DFT results

- AlW2Mo3 (No. 6), -1% biaxial strain in the (100) plane: DFT (r2SCAN) lattice constant a 2.758 Å, lattice constant b 4.403 Å, lattice constant c 7.627 Å, density 12.24 g/cm³, mean distance to the nearest neighbour 2.677 Å, shortest distance from Mo to its first shell of neighbours 2.663 Å